Compound & Space group & System & Method & Remark & Result \\
\hline
AgTl5 & I4/mcm & - & DFT (PBEsol) & - & density of states within about 0.4 eV of the Fermi level 0.423 states/eV per atom; shear modulus (Hill average) 5.96 GPa; Young's modulus (Hill average) 16.98 GPa; elastic constant C11 43.66 GPa; elastic constant C12 35.41 GPa; elastic constant C13 31.64 GPa \\
Ta3CuAu2Zn6 & Cmmm & - & PBEsol+SOC & - & density of states within about 0.4 eV of the Fermi level 0.376 states/eV per atom \\
Zr8In4Al3Ga & I4/mmm & - & DFT (r2SCAN) & - & density of states within about 0.4 eV of the Fermi level 0.583 states/eV per atom \\
TiTa2Mo & Pm-3m & - & DFT (PBEsol) & - & density of states within about 0.4 eV of the Fermi level 1.346 states/eV per atom; energy relative to the Fm-3m order -1.347 meV/atom \\
NbRu2CoAl2 & Pmma & - & MS-B86bl & - & density of states within about 0.4 eV of the Fermi level 0.304 states/eV per atom; spin polarisation near the Fermi level 7.21 %; largest spin moment on one atom 0.244 μB \\
LaMnCoP2 & F222 & - & SOGGA & - & density of states within about 0.4 eV of the Fermi level 0.703 states/eV per atom \\
BaVMnP2 & C2 & - & DFT (r2SCAN) & doubtful & density of states within about 0.4 eV of the Fermi level 0.458 states/eV per atom; spin polarisation near the Fermi level -24.86 %; largest spin moment on one atom 3.856 μB; energy relative to the I-4m2 order 57.49 meV/atom \\
NbSnSi6C4Ge4 & Amm2 & - & rSCAN & - & density of states within about 0.4 eV of the Fermi level 0.337 states/eV per atom \\
In3Al4P4Sb3 & R3m & - & DFT (LDA) & - & density of states within about 0.4 eV of the Fermi level 0.130 states/eV per atom \\
Os4O5 & Cmcm & - & DFT (PBEsol) & - & density of states within about 0.4 eV of the Fermi level 0.599 states/eV per atom; shear modulus (Hill average) 75.40 GPa; Young's modulus (Hill average) 201.5 GPa; Poisson's ratio (Hill average) 0.336; longitudinal speed of sound in a polycrystal 4.852 km/s; transverse speed of sound in a polycrystal 2.412 km/s \\
Fe11Si & Cmmm & under 3 GPa pressure & DFT (r2SCAN) & - & density of states within about 0.4 eV of the Fermi level 0.585 states/eV per atom; spin polarisation near the Fermi level -39.24 %; largest spin moment on one atom 2.695 μB \\
Hf3Zr2VN6 & P3m1 & - & DFT (r2SCAN) & - & density of states within about 0.4 eV of the Fermi level 0.402 states/eV per atom; shear modulus (Hill average) 146.6 GPa; Young's modulus (Hill average) 372.3 GPa; elastic constant C11 507.9 GPa; elastic constant C12 152.6 GPa; elastic constant C13 135.3 GPa \\
CuFe5Se8 & F-43m & - & AM05 & doubtful & density of states within about 0.4 eV of the Fermi level 0.755 states/eV per atom; spin polarisation near the Fermi level -31.04 %; largest spin moment on one atom 0.985 μB \\
InGaAl4N2As4 & C2/m & - & DFT (r2SCAN) & - & density of states within about 0.4 eV of the Fermi level 0.219 states/eV per atom \\
Nb4CoPt3Si4 & Pm & - & DFT (PBEsol) & - & density of states within about 0.4 eV of the Fermi level 0.569 states/eV per atom \\
LiMgCu12Al2 & Imm2 & - & optB86b-vdW & - & density of states within about 0.4 eV of the Fermi level 0.267 states/eV per atom \\